| formula | system | method | remark | result |
|---|---|---|---|---|
| t-HfO2 (001) slab in vacuum (P42/nmc, 6 cation layers) | indexed on a 3.6 × 3.6 × 5.2 Å cell, with 2 NH3 taken up on each face per 25 Å² cell | r2SCAN+rVV10 | not checked against measurements; it may have no barrier to the lower form; sensitive to the arrangement of H; only metastable | magnitude of the vacuum-level offset between the two faces 0.01 eV; ionization potential change ΔI compared with the bare slab (bulk valence band top to vacuum level, both faces averaged) -3.68 eV |
| slab model of the monoclinic Hf0.5Zr0.5O2 (010) surface (P21/c, free-standing, 6 cation layers) | Hf and Zr in alternate planes, with 2 NH3 taken up on each face per 27 Å² cell | r2SCAN+rVV10 | not checked against measurements; sensitive to the arrangement of H | magnitude of the vacuum-level offset between the two faces 0.08 eV; ionization potential change ΔI compared with the bare slab (bulk valence band top to vacuum level, both faces averaged) -3.40 eV |
| slab model of the monoclinic ZrO2 (-111) surface (P21/c, free-standing, 5 cation layers) | with 4 HF taken up on each face per 44 Å² cell | r2SCAN on r2SCAN+rVV10 geometries | not checked against measurements; sensitive to the arrangement of H | magnitude of the vacuum-level offset between the two faces 0.00 eV |
| free-standing (101)-oriented anatase TiO2 film (I41/amd, 4 cation layers thick) | 2×1 cell, with 2 HCl taken up on each face per 39 Å² cell | r2SCAN on r2SCAN+rVV10 geometries | not checked against measurements; sensitive to the arrangement of H | magnitude of the vacuum-level offset between the two faces 0.00 eV |